Computed values

reaction cyclo[C(CH3)(O)CHCHCHCH]* → (MeCp)* + O* on Rh(211) by optB88-vdW//rev-vdW-DF2 (remark: not checked against measurements) → reaction energy relative to isolated adsorbed species, without coadsorbate interactions -0.92 eV
the reaction CH3CHC* → CH2CHC* + H* on Al-terminated θ-CuAl2(001) by RPBE//rev-vdW-DF2 (remark: not checked against measurements) → reaction energy relative to isolated adsorbed species, without coadsorbate interactions 0.27 eV
reaction Al(CH3)(Cp)* → Al(CH3)* + (Cp)* on Al/Ni-terminated NiAl(110) by optB88-vdW//rev-vdW-DF2 (remark: this method puts whole depositions too far uphill) → reaction energy relative to isolated adsorbed species, without coadsorbate interactions 0.02 eV
amorphous Si3N4 surface with 4.3 NH2 nm⁻² and 4.3 NH nm⁻², reaction RuCpEt(CO)2 → Ru(C5H5)Et(CO)* + CO (RuCpEt(CO)2 = dicarbonyl(cyclopentadienyl)(ethyl)ruthenium) at a full inhibitor layer of acetic acid (bound by AcOH + NH2* → C2H3O2* + NH3; 4.3 per nm²), less one molecule per cell,, simulation cell cross-section 1.16 nm² by HSE06-D3(BJ)//r2SCAN+rVV10 (remark: not checked against measurements; its edge-sharing tetrahedra may be unusually reactive; one patch of a glass that a learned potential made; the slab has a lower form) → final-state energy with products adsorbed, relative to reactants at infinite separation 0.95 eV
the reaction HCOOH* → COOH* + H* on Ru(0001) precovered with 9.8 CO per nm², 1.02 nm² cell by rev-vdW-DF2 (remark: not checked against measurements) → reaction energy relative to isolated adsorbed species, without coadsorbate interactions -0.02 eV
amorphous SiO2 film surface with an areal OH density of 4.1/nm², reaction [C4H7O2]* + Hf(NMe2)4 → NMe2* + [C4H7O2]Hf(NMe2)3 (Hf(NMe2)4 = tetrakis(dimethylamido)hafnium) at a full inhibitor layer of butanoic acid (bound by nPrCOOH + OH* → C4H7O2* + H2O; 3.4 per nm²), less one molecule per cell,, simulation cell cross-section 1.45 nm² by HSE06-D3(BJ)//r2SCAN+rVV10 (remark: not checked against measurements; one patch of a glass that a learned potential made; the by-product is still bonded; the slab has a lower form) → energy of reaction for forming the intermediate from isolated reactants (by-product not yet released) -0.23 eV
CHNH2_ads → CHNH_ads + H_ads on silicon-terminated tetragonal MoSi2(112) by rev-vdW-DF2 (remark: not checked against measurements; the surface itself rearranges) → reaction energy relative to isolated adsorbed species, without coadsorbate interactions -0.22 eV
the reaction SiH3SiH2* → SiH3* + SiH2* on Mo(321) by r2SCAN+rVV10//rev-vdW-DF2 (remark: not checked against measurements; an adsorbate has partly split) → reaction energy relative to isolated adsorbed species, without coadsorbate interactions -1.28 eV
Mo(NH)F4* → MoF4* + NH* on the Mo/N-terminated β-Mo2N(001) surface by r2SCAN+rVV10//rev-vdW-DF2 (remark: this method puts whole depositions too far uphill; may include the slab's own magnetism) → reaction energy relative to isolated adsorbed species, without coadsorbate interactions -0.27 eV
reaction TiCl4* + SiCl3* → TiCl3* + SiCl4* on Si-terminated C49-TiSi2(021) (axes a < c < b) by optB88-vdW//rev-vdW-DF2 (remark: this method puts whole depositions too far uphill; the surface itself rearranges) → reaction energy relative to isolated adsorbed species, without coadsorbate interactions -0.14 eV
amorphous Al2O3 with 7.2 OH per nm², reaction O-[C4H12NSi]* + Hf(NMe2)4 → O-Hf(NMe2)3* + [C4H12NSi]NMe2 (Hf(NMe2)4 = tetrakis(dimethylamido)hafnium) at a full inhibitor layer of bis(dimethylamino)dimethylsilane (bound by SiMe2(NMe2)2 + H* → SiC4H12N* + C2H7N; 1.8 per nm²), 1.11 nm² cell by HSE06-D3(BJ)//r2SCAN+rVV10 (remark: not checked against measurements; one patch of a glass that a learned potential made; the slab has a lower form) → final-state energy with products adsorbed, relative to reactants at infinite separation 0.78 eV, ΔE_rxn (separated reactants → separated products) -0.40 eV
clean TiN (100) facet, reaction [CH3O]* + Ru(PhEt)(Et-chd) → [CH3O]Ru(PhEt)* + Et-chd (Ru(PhEt)(Et-chd) = (1-ethyl-1,4-cyclohexadiene)(ethylbenzene)ruthenium) at a full inhibitor layer of trimethoxy(propyl)silane (bound by Si(nPr)(OMe)3 → SiC5H13O2* + CH3O*; 1.7 per nm²), simulation cell cross-section 1.78 nm² by rev-vdW-DF2//r2SCAN+rVV10 (remark: not checked against measurements; a spectator ligand has slipped on or left its metal; the separated products may be too high) → ΔE_rxn (separated reactants → separated products) 0.86 eV
reaction Al(iPr-amd)* → Al* + iPr-amd* on Al/Co-terminated CoAl(110), iPr-amd: N,N'-diisopropylacetamidinate by rev-vdW-DF2 (remark: this method puts whole depositions too far uphill) → reaction energy relative to isolated adsorbed species, without coadsorbate interactions 0.89 eV
the reaction BH2N(C(CH3)(NCH3))(CH3)* → BHN(C(CH3)(NCH3))(CH3)* + H* on Cu(111) by RPBE//rev-vdW-DF2 (remark: not checked against measurements) → reaction energy relative to isolated adsorbed species, without coadsorbate interactions 0.22 eV
amorphous HfO2 with 6.7 OH per nm², carrying the product of O-H* + RuCp2 → O-Ru(C5H5)* + CpH, reaction Ru(C5H5)* + H2 → RuH* + CpH, 1.19 nm² cell by ωB97M-V//r2SCAN+rVV10 (remark: not checked against measurements; a structure isn't fully relaxed; one patch of a glass that a learned potential made; the reference surface relaxed to a lower form) → ΔE_rxn (separated reactants → separated products) 3.56 eV
reaction Rh(C2H4)* → Rh* + C2H4* on Si-terminated MnP-type RhSi(011) (axes b < a < c) by optB88-vdW//rev-vdW-DF2 (remark: this method puts whole depositions too far uphill) → reaction energy relative to isolated adsorbed species, without coadsorbate interactions 0.47 eV
amorphous SiBCN network in which 8% of the atoms are hydrogen (simulation cell Si28B24N54C8H10), reaction Si-C + H2O → Si-OH + H-C of one molecule with one Si-C bond, lowest value found among bonds of this type by r2SCAN+rVV10 (remark: this method missed its lab check on reaction energies; the glass is a bond-switching model; this glass's gap and easiest reactions may be those of defects) → product-state energy with the free molecule plus empty glass as the zero of energy (negative = more stable) -1.57 eV
decomposition of surface-bound CH3C(CH2)(CH3)N to surface-bound CH3C(CH2)CH3 and nitrogen adatom on W(110) by optB88-vdW//rev-vdW-DF2 (remark: not checked against measurements) → reaction energy relative to isolated adsorbed species, without coadsorbate interactions -0.42 eV
the reaction Si2Cl6* → 2 SiCl3* on Ni/Si-terminated NiSi(111) by rev-vdW-DF2 (remark: not checked against measurements) → reaction energy relative to isolated adsorbed species, without coadsorbate interactions -1.79 eV
amorphous TiO2 film surface with an areal OH density of 4.1/nm², reaction MoCl5 → MoCl4* + Cl* at a full inhibitor layer of 3-hexyne (bound by hexyne + H* → C6H11*; 2.7 per nm²), simulation cell cross-section 1.46 nm² by optB88-vdW//r2SCAN+rVV10 (remark: not checked against measurements; one patch of a glass that a learned potential made) → final-state energy with products adsorbed, relative to reactants at infinite separation -0.81 eV
the reaction HMe-amd* → Me-amd* + H* on Si-terminated CoSi2(111), HMe-amd: N,N'-dimethylacetamidine, Me-amd: N,N'-dimethylacetamidinate by r2SCAN+rVV10//rev-vdW-DF2 (remark: not checked against measurements) → reaction energy relative to isolated adsorbed species, without coadsorbate interactions -0.58 eV
Si36N22C28H54 model of a-SiCN:H at 39 at% H, reaction Si-C + HF → Si-F + H-C of one molecule with one Si-C bond, for one representative 1.89 Å Si–C bond, attacked Si coordinated by 3 N and 1 C, leaving C by 2 H and 2 Si, at 107°, 110° and 115° to the breaking bond by rev-vdW-DF2 on r2SCAN+rVV10 geometries (remark: the same calculation in r2SCAN+rVV10 missed its lab check on reaction energies; the glass is a bond-switching model) → product-state energy with the free molecule plus empty glass as the zero of energy (negative = more stable) -0.35 eV
AlN(0001), with three F for every four top Al atoms, etch step *AlF + *N + HF(g) + H2O(g) → *AlF-F + *N-H + H2O(g) (HF splitting its H-F bond over AlF and N, with H2O as the proton's relay), initial bonds (Å) of one N at the site: Al 1.91, Al 1.93, Al 1.94, Al 1.95, cell area (nm²): 1.00 by HSE06-D3(BJ)//r2SCAN+rVV10 (remark: not checked against measurements; other bonds change too; the polar slab has an unscreened field; the product isn't quite the equation's) → ΔE (separated reactants → separated products) -0.35 eV, final-state energy relative to the separated reactants (products still adsorbed) -2.87 eV
H-loss step CH3NCH* → CH3NC* + H* on the ScSi(010) slab (Sc/Si-terminated, bulk cell edges c < a < b) by RPBE//rev-vdW-DF2 (remark: not checked against measurements) → reaction energy relative to isolated adsorbed species, without coadsorbate interactions -0.05 eV
O loss from CO2* to give CO* and O* on the N-terminated (10-11) facet of epsilon-TaN by RPBE//rev-vdW-DF2 (remark: not checked against measurements) → reaction energy relative to isolated adsorbed species, without coadsorbate interactions -0.87 eV
decomposition of surface-bound CFO to surface-bound CO and fluorine adatom on Ir(211) by RPBE//rev-vdW-DF2 (remark: not checked against measurements) → reaction energy relative to isolated adsorbed species, without coadsorbate interactions -1.10 eV
surface decomposition of CH3CH2CH2CH3* to CH3CH2CH2CH2* + H* on the Al termination of RuAl(100) by rev-vdW-DF2 (remark: not checked against measurements) → reaction energy relative to isolated adsorbed species, without coadsorbate interactions 0.10 eV
Si(001)-(2×1)-H surface with the in-plane lattice strained +1.5% from its unstrained value, reaction H* + H* → H2(g) (recombinative desorption) with one atom from each of two neighbouring top atoms that aren't dimerised (SiH-H and SiH-H), periodic surface cell, 2.44 nm² by ωB97M-V//r2SCAN+rVV10 with a CCSD(T) cluster correction (remark: not checked against measurements) → ΔE_rxn (separated products) 0.30 eV, surface reaction energy excluding product desorption 0.28 eV, desorption energy of the volatile product 0.02 eV